DFT results

Au single atom + 2 V_S2 (adjacent columns) in free-standing 1H-MoS2 monolayer, at its final position after adsorption by r2SCAN+rVV10 (remark: this method missed its lab check) → distance from the sheet's mid-plane 2.07 Å
lone vanadium atom on a free-standing one-layer 1H-MoSe2 membrane with one vacant Se column (two Se atoms missing), saddle-point geometry for through-sheet diffusion by r2SCAN+rVV10 → distance from the sheet's mid-plane 0.06 Å, Bader charge of V 1.04 e, Hirshfeld moment of V 0.67 μB, net spin moment 1 μB, shortest V-Mo distance 2.13 Å, shortest V-Se distance 2.34 Å
one Au atom on free-standing pristine monolayer 1T-ZrS2, where it lands by r2SCAN+rVV10 (remark: this method missed its lab check) → distance from the sheet's mid-plane 1.99 Å
one Ir atom on free-standing monolayer 1H-MoS2 with Nb in place of one Mo, at the transition state for passing through by r2SCAN+rVV10 → distance from the sheet's mid-plane 0.37 Å, Bader charge of Ir -0.03 e, Hirshfeld moment of Ir 0.00 μB, net spin moment 0 μB, shortest Ir-S distance 2.25 Å, shortest Ir-Mo distance 2.35 Å
one Ru atom on unsupported 1H-MoS2 monolayer at 4% biaxial tensile strain with a closest pair of S vacancies split between the two faces, at its final position after adsorption by r2SCAN+rVV10 (remark: this method missed its lab check) → distance from the sheet's mid-plane 1.22 Å
single Sn atom on freestanding pristine graphene, saddle-point geometry for through-sheet diffusion by r2SCAN+rVV10 → distance from the sheet's mid-plane 0.33 Å, Bader charge of Sn 1.60 e, Hirshfeld moment of Sn 0.21 μB, net spin moment 2 μB, shortest Sn-C distance 2.00 Å, deformation energy of the sheet 14.53 eV
one In atom on free-standing graphene with a Stone-Wales defect, at the transition state for passing through by r2SCAN+rVV10 (remark: the atom heals the defect) → distance from the sheet's mid-plane 0.07 Å, Bader charge of In 1.40 e, Hirshfeld moment of In 0.02 μB, net spin moment 1 μB, shortest In-C distance 1.98 Å, deformation energy of the sheet 8.88 eV
Ti adatom on free-standing 1L 1H-MoS2 with one V_Mo point defect, at its final position after adsorption by r2SCAN+rVV10 (remark: this method missed its lab check) → distance from the sheet's mid-plane 0.00 Å
one Pt atom on free-standing graphene with a divacancy, where it lands by r2SCAN+rVV10 (remark: this method missed its lab check) → distance from the sheet's mid-plane 0.51 Å
one V atom on unsupported monolayer h-BN with one missing B atom, at its final position after adsorption by r2SCAN+rVV10 (remark: this method missed its lab check) → distance from the sheet's mid-plane 1.14 Å
one Si atom on free-standing pristine monolayer h-BN, where it lands by r2SCAN+rVV10 → distance from the sheet's mid-plane 2.27 Å, Bader charge of Si 0.10 e, magnetic moment in the PAW sphere of Si 0.51 μB, shortest distance from the guest Si to the sheet's N 2.16 Å, largest displacement of an atom of the sheet 0.30 Å, net spin moment 2 μB
Zr single atom + 2 V_S2 (adjacent columns) in free-standing 1H-MoS2 monolayer, at its final position after adsorption by r2SCAN+rVV10 (remark: this method missed its lab check) → distance from the sheet's mid-plane 1.91 Å
lone iron adatom on suspended monolayer graphene with a single C vacancy whose 3 bordering atoms are all nitrogen substitutionals, at its final position after adsorption by r2SCAN+rVV10 (remark: this method missed its lab check) → distance from the sheet's mid-plane 1.18 Å
one Pb atom on free-standing graphene with a V_1 defect (single C vacancy), at its final position after adsorption by r2SCAN+rVV10 (remark: this method missed its lab check) → distance from the sheet's mid-plane 1.88 Å
one Nb atom on free-standing graphene with a hexavacancy (one ring removed), at its final position after adsorption by r2SCAN+rVV10 (remark: this method missed its lab check) → distance from the sheet's mid-plane 0.00 Å
isolated Cd atom on free-standing monolayer h-BN with a four-atom hole (one N and its 3 neighbours) passivated by one H on each of its 6 rim atoms, saddle-point geometry for through-sheet diffusion by r2SCAN+rVV10 → distance from the sheet's mid-plane 0.08 Å, Bader charge of Cd 0.10 e, Hirshfeld moment of Cd 0.00 μB, net spin moment 0 μB, shortest Cd-H distance 2.19 Å, shortest Cd-N distance 2.63 Å